Simulation summary

compound, symmetry, theory, remark, result
MgIn₃Sc₄Ni₂, No. 38, MACE-MPA-0 (machine-learned potential), -, compression modulus 64 GPa
TiSnS₄, No. 17, r2SCAN, doubtful, hole effective mass (harmonic mean over directions) 2.491 m₀
ICl (iodine monochloride), No. 63, rVV10, doubtful: it relaxed to a cell whose proportions differ from the given one's by over 8%; without LO-TO splitting, highest Γ-point phonon frequency 236 cm⁻¹
Ba3Sr3P3ICl2, Cm, DSH, -, calculated band gap 2.69 eV